Calculated properties

4H-carborundum, Ga diffusing interstitially, q = +3 | HSE06 (remark: this method missed its lab check) | migration energy barrier Em within the (0 0 1) plane: 1.65 eV
HfO2, Au migration by the interstitial mechanism, polar orthorhombic, charge +3 | CCSD(T) embedded in RPA+ (remark: In earlier runs, with structures that HSE06 relaxed itself, its barrier was 2.27 eV, so r2SCAN's may not suit this or the later methods; this method missed its lab check) | Em along [0 0 1]: 2.05 eV